formula	symmetry	method	result
RbK2PtO4	I-4m2	r²SCAN	lattice constant a 6.363 Å; lattice constant c 7.180 Å; density 4.830 g/cm³; mean distance to the nearest neighbour 2.228 Å; shortest distance between two atoms 1.880 Å
Zr7CrN8	R-3m	r²SCAN+rVV10	density of states within about 0.4 eV of the Fermi level 0.310 states/eV per atom; spin polarisation near the Fermi level -5.96 %; largest spin moment on one atom 2.372 μB